Calculated properties

Rb2ZrTe3 (P21/c, #14), elements: metals; r²SCAN; lowest antisite pair formation energy: 1.72 eV
Ba2ScGaSe5 (Cmc21, #36), elements: metals; r²SCAN; lowest antisite pair formation energy: 1.19 eV
Ho4HgS2 (Cmcm, #63); r²SCAN; lowest antisite pair formation energy: 3.46 eV
Ca2GdTaO6 (P21), elements: metals; r²SCAN; lowest antisite pair formation energy: 0.26 eV